Simulation summary

C6H6CdN10O2S [P-1] / r²SCAN+rVV10 / in-plane m_e* 5.5 m₀ / electron density-of-states effective mass 7.9 m₀ / CB effective density of states at room temperature 5.6e+20 per cm³ / E_CB2 − E_CB1 0.13 eV / effective mass of a hole (m*_h) 10 m₀ / in-plane hole effective mass 13 m₀
C16H15ClN2OS [P-1] / r²SCAN with spin–orbit coupling / r²SCAN energy gap with spin-orbit interaction 2.61 eV
MnSnI4 [C2/m] / r²SCAN+U+rVV10 / in-plane m_e* 0.35 m₀ / electron density-of-states effective mass 1.3 m₀ / CB effective density of states at room temperature 3.5e+19 per cm³ / energy offset of the next same-spin conduction band 0.05 eV / effective mass of a hole (m*_h) 0.67 m₀ / in-plane hole effective mass 0.58 m₀
BaSrAgSb [F-43m] / r²SCAN+rVV10 / electron density-of-states effective mass 1.0 m₀ / CB effective density of states at room temperature 2.6e+19 per cm³ / E_CB2 − E_CB1 0.68 eV / effective mass of a hole (m*_h) 0.21 m₀ / hole density-of-states effective mass 1.1 m₀ / hole effective density of states (Nv) at room temperature 3e+19 per cm³
MnCrTi3(PO4)6 [P1] / r²SCAN+U / C45 -2.6 GPa / C46 5.9 GPa / C56 12.9 GPa
AgSb(PO4)2 [P-3] / DFT-r2SCAN / m_e* 0.56 m₀
Ta6AlSb [Pm-3] / DFT-r2SCAN / electronic density of states N(E_F) with SO coupling 1.33 per eV per atom
Rh2GeSb [Pmn21] / DFT-r2SCAN / R at λ = 450 nm 49 % / R at λ = 550 nm 53 % / R at λ = 633 nm 52 % / R at λ = 650 nm 52 %